Q: What does LDA give for ScInN2 in C2/m?
A: The electron effective mass is 0.44 electron masses.

Task: estimate the r²SCAN+rVV10 result for vacancy-ordered double perovskite Cs2ZrBr6 in Fm-3m (remark: doubtful).
Answer: electron effective mass 1.62 electron masses

Q: What does GGA-PBEsol give for LiAlSe2 in I4/mcm?
A: The electron effective mass is 0.21 electron masses.

Task: estimate the LDA result for Zn2TiGeO6 in R3.
Answer: electron effective mass 1.63 electron masses

Q: What does r²SCAN give for BeZnSi2As4 in I-42m?
A: The electron effective mass is 0.17 electron masses.

Task: estimate the r²SCAN result for KAlSe2 in R-3m, no. 166.
Answer: electron effective mass 0.37 electron masses

Q: What does PBEsol+D3 give for strontium orthosilicate in I4/mmm, no. 139?
A: The electron effective mass is 0.54 electron masses.

Q: What does TPSS give for BaTa2Se6 in P-31m, no. 162?
A: The electron effective mass is 0.66 electron masses.

Task: estimate the PBEsol+D3(BJ) result for Ag2AlGaS4 in I-4, no. 82.
Answer: electron effective mass 0.18 electron masses

Q: What does GGA-PBEsol give for LuZn3InO6 in R3m?
A: The electron effective mass is 0.19 electron masses.

Q: What does GGA-PBEsol give for Sb2Te5 in Fdd2, no. 43?
A: The electron effective mass is 0.62 electron masses.

Q: What does HLE16 give for B2CS in I-42d, no. 122 (remark: doubtful)?
A: The electron effective mass is 0.40 electron masses.

Q: What does r²SCAN give for ordered AlP0.75As0.25 in R3m, no. 160?
A: The electron effective mass is 0.32 electron masses.

Q: What does LDA give for PbB2ZrO6 in R-3 (remark: doubtful)?
A: The electron effective mass is 0.79 electron masses.

Task: estimate the GGA-PBEsol result for CaHg2ZnS4 in P3m1, no. 156.
Answer: electron effective mass 0.08 electron masses

Q: What does WC give for MgGeTe2 in R-3m, no. 166 (remark: doubtful)?
A: The electron effective mass is 0.19 electron masses.